α-cristobalite SiO$_2$(101) surface with 4.9 single silanol groups per nm², band of the Si-O stretch of O bonded to Hf and Si (one mode per cell) at the reacting site after the step O-H* + Hf(MeCp)2Me(OMe) → O-Hf(MeCp)2Me* + MeOH, cell area 1.6 nm² / DFT (PBEsol) (remark: such values missed their lab check in r2SCAN+rVV10; the product may have lower forms) / harmonic wavenumber 1008 1/cm